First-principles data

RuSi (Immm) | GGA-PBEsol | density of states within about 0.2 eV of the Fermi level: 0.413 states/eV per atom | mean Fermi velocity: 4.402 10⁵ m/s
Ga4Pb (I4/m), using the Al4Pb cell parameters | r²SCAN+rVV10 | density of states within about 0.2 eV of the Fermi level: 0.389 states/eV per atom
MgRuPdIn (F-43m), (111) in-plane biaxial strain of -0.8% | LDA | density of states within about 0.2 eV of the Fermi level: 0.398 states/eV per atom | mean Fermi velocity: 5.743 10⁵ m/s | energy relative to the unstrained cell: 2.192 meV/atom | mean in-plane stress, positive in tension: -2.682 GPa
NiSn2 (Fm-3m) | HISS (remark: doubtful) | density of states within about 0.2 eV of the Fermi level: 0.280 states/eV per atom | mean Fermi velocity: 11.34 10⁵ m/s